- bare RuAl(110) surface, Cl atom (bonded to Mo) of intact adsorbed MoOCl4, coverage 1.00 per nm²: r²SCAN on r²SCAN+rVV10 geometries (remark: at best metastable, as a reacted form is lower; a charge-transfer final state, so the main line may lie higher) Bader charge on Cl in the core-hole state, including the charge of the hole 0.02 e, screening electrons gained by the adsorbate with the core hole (Bader count, which overstates charge transfer) 0.87
- wurtzite-structure AlN containing 4.17 at.% magnesium and 4.17 at.% silicon relative to total cations, stress-free, one quasi-random Al44Mg2Si2N48 cell: PBEsol longitudinal wave velocity along the c axis at constant electric displacement 10.77 km/s
- gaseous CaI, name: calcium monoiodide: ωB97M-V//ωB97X-D3(BJ) (remark: not checked against measurements; probably a little low, as the bonds to iodine come out too short) vertical electron affinity EA_v 1.25 eV, vertical electron detachment energy of the anion 1.34 eV
- amorphous SiO2 with 4.1 OH per nm², carrying the product of O-H* + RuCpEt(CO)2 → O-Ru(C5H5)(CO)2* + C2H6, H2 adsorbed, 1.45 nm² cell, gas at 10 Pa: transition-state theory on r²SCAN+rVV10 (remark: not checked against measurements; one patch of a glass that a learned potential made; the precursor's own reaction is doubtful; the slab has a lower form) common logarithm of the fraction of sites occupied by the intact molecule at equilibrium at 250 °C, disregarding reactions -8.0
- gas-phase ligand exchange Rh(acac)3 + AlH3 → RhH(acac)2 + AlH2(acac), acac: acetylacetonate: transition-state theory with Eckart tunneling on ωB97M-V//ωB97X-D3(BJ) (remark: not checked against measurements) log10 of the high-pressure-limit rate constant (cm³ molecule⁻¹ s⁻¹) at 100 °C -18.6, log10 of the high-pressure-limit rate constant (cm³ molecule⁻¹ s⁻¹) at 200 °C -17.4, log10 of the high-pressure-limit rate constant (cm³ molecule⁻¹ s⁻¹) at 300 °C -16.6, log10 of the high-pressure-limit rate constant (cm³ molecule⁻¹ s⁻¹) at 400 °C -16.0
- clean α-Al2O3(0001), surface Al atom (bonded to 3 O, and to C of the adsorbate; 0.5 Å above the adsorbate-free surface's top heavy atom; one of 2 alike) beside reacted GaMe3 (split into CH3Ga (on O) and 2 × CH3 (on Al)), coverage 0.73 per nm²: r²SCAN on r²SCAN+rVV10 geometries (remark: other products may be lower) ground-state q_Bader(Al) 2.43 e, Bader charge on Al in the core-hole state, including the charge of the hole 2.79 e
- ordered Hf0.5Zr0.5O2 (Pc, No. 7), (H_i–Si_Hf) defect complex, polar orthorhombic phase, Hf and Zr in alternate (001) planes, charge -1, atom: O with 1 Si at 1.66 Å and 2 Zr at 2.10 to 2.28 Å, 1.7 Å from the defect: r2SCAN O Bader charge q (ground state) -1.51 e, Bader charge difference Δq of O (defective minus pristine crystal) -0.19 e
- otherwise clean Ge(001)-2×1, reaction BCl2* → BCl* + Cl* (decomposition of an adsorbed fragment; the group's Cl moves to a surface Ge atom that is two bonds from its site, and its B atom bonds to a surface Ge atom that is two bonds from its site) at the two atoms of one dimer (Ge-BCl2 and Ge-Cl), 2.56 nm² cell: r²SCAN+rVV10 (remark: not checked against measurements) energy of reaction 0.64 eV, reaction energy for forming the product at the most favorable site found 0.31 eV
- an antiparallel bilayer of WSi2N4 in AbBcBbA BaAcAaB stacking, sites lettered from the bottom, anions in capitals: LDA (remark: not checked against measurements) vertical distance between the nearest atomic planes of adjacent layers 2.850 Å, interlayer shear phonon frequency with the layers treated as rigid 21.3 1/cm, layer-breathing mode (LBM) frequency for rigid layers 26.6 1/cm
- clean W(110), HfCl4 adsorbed on a full inhibitor layer of butylamine (bound by BuNH2 → C4H10N* + ½ H2; 6.1 per nm²), less one molecule per cell,, 1.48 nm² cell: r²SCAN+rVV10 (remark: not checked against measurements) molecular adsorption energy (negative if bound) -0.43 eV
- Si(100)-(2×1), with one H on each dimer atom, Al atom (in C2H6Al; bonded to 2 C, and to Si of the surface) of the adsorbed product of the step Si-H* + AlMe3 → Si-AlMe2* + CH4, coverage 0.85 per nm²: PBEsol ΔSCF on r²SCAN+rVV10 geometries (remark: its lab check passed, but had no case like this; its calibration, in a metal, may not carry over; the product may have lower forms) Al 2p3/2 BE (vs. E_vac of the adsorbate-free surface, one-point calibration to experiment) 78.00 eV
- a-Ta2O5 (4.7 OH/nm²), reaction O-[C4H12NSi]* + HfCl4 → O-HfCl3* + [C4H12NSi]Cl at a full inhibitor layer of bis(dimethylamino)dimethylsilane (bound by SiMe2(NMe2)2 + H* → SiC4H12N* + C2H7N; 3.1 per nm²), less one molecule per cell,, 1.27 nm² cell, gas at 10 Pa: transition-state theory on rev-vdW-DF2//r²SCAN+rVV10 (remark: not checked against measurements; one patch of a glass that a learned potential made; other bonds change too; the slab has a lower form; with estimated vibrations) log10 of the net turnover frequency in s⁻¹ at 150 °C, neglecting competing reactions -12.8, log10 of the net turnover frequency in s⁻¹ at 250 °C, neglecting competing reactions -10.5, log10 of the net turnover frequency in s⁻¹ at 350 °C, neglecting competing reactions -8.9
- gas-phase reaction Ni(dmap)2 → Ni(dmap) + dmap, dmap: 1-dimethylamino-2-propoxide: rev-vdW-DF2//PBE0-D3(BJ) (remark: not checked against measurements; a ground state's spin is unsure) reaction enthalpy at 298 K 413.8 kJ mol⁻¹
- β-Si3N4, Rh_Si defect: r2SCAN (remark: the spin is unsure) local magnetic moment on the Rh atom in charge state 0, within its PAW sphere 0.57 μ_B, local magnetic moment on the Rh atom in charge state -1, within its PAW sphere 1.23 μ_B, local magnetic moment on the Rh atom in charge state -2, within its PAW sphere 2.04 μ_B, local magnetic moment on the Rh atom in charge state -4, within its PAW sphere 0.63 μ_B
- gaseous GeCl(NH2)2, name: diamidochlorogermanium: ωB97X-D3(BJ) Hirshfeld partial charge on germanium 0.38 e, Hirshfeld partial charge on chlorine -0.21 e, minimum Hirshfeld charge of any NH2 ligand -0.10 e, maximum Hirshfeld charge among the amido ligands -0.07 e, Hirshfeld Nα − Nβ for the Ge atom 0.62, Hirshfeld Nα − Nβ for the Cl atom 0.12
- gaseous NHNH, 10 Pa in 100 Pa of N2: unimolecular rate theory on ωB97M(2)//PBE0-D3(BJ) (remark: the same calculation in ωB97M-V missed its lab check on main-group rates; faster routes may be missing) common logarithm of the upper bound to the total one-step unimolecular thermal decomposition rate in s⁻¹ at 100 °C -25.9, common logarithm of the upper bound to the total one-step unimolecular thermal decomposition rate in s⁻¹ at 200 °C -18.3, common logarithm of the upper bound to the total one-step unimolecular thermal decomposition rate in s⁻¹ at 300 °C -13.4, common logarithm of the upper bound to the total one-step unimolecular thermal decomposition rate in s⁻¹ at 400 °C -9.9